According to RPBE//rev-vdW-DF2, the reaction Al(C2H5)(EtCp)* → Al(C2H5)* + (EtCp)* on Al-terminated RuAl(100) (remark: this method puts whole depositions too far uphill) has a reaction energy (each species adsorbed separately) of 0.08 eV.